When Mn2Fe4CoNi5 in Pmm2 ([010] axis strained uniaxially by -1%) is calculated with hybrid DFT (HSE06), the electronic density of states near the Fermi level (within about 0.4 eV) is 0.372 states/eV per atom, the spin polarization near the Fermi level is -43.17 % and the max. atomic spin moment ms is 3.750 μ_B.
We ran TM on Ta2TiMo9 in Immm (remark: doubtful: it includes the strain energy of another functional's geometry) and found that its ΔEf is -0.13 eV per atom.
When CoV3P4 in Pm is calculated with PBEsol+DMFT, the long-time d-shell moment in the paramagnet (maximum over sites) is 0.364 μ_B, the largest instantaneous d-electron local moment is 1.868 μ_B and the mass enhancement m*/m is 1.363.
When V2C in P-3m1 is calculated with DFT (PBEsol), the electronic density of states near the Fermi level (within about 0.2 eV) is 0.535 states/eV per atom.
When Mn3FePd4 in P2/m ((001) biaxial strain, ε = +0.5%) is calculated with PET-OMat-S (machine-learned potential), the cell volume per atom is 14.9 Å³/atom.
We ran HSE06+D3 on C24H20Si in P-42_1c ((110) biaxial strain, ε = -1%) and found that its ε⊥ (normal to the (110) plane) is 0.227 %.
We ran DFT (r2SCAN) on SrCaCu4O4 in I-4m2 (+6.75% [100]/[001] shear strain) and found that its calculated bandgap is 1.83 eV.
When Ir4Pt6Ni2CuAu3 in P1 is calculated with DFT (r2SCAN), the cell volume per atom is 14.7 Å³/atom.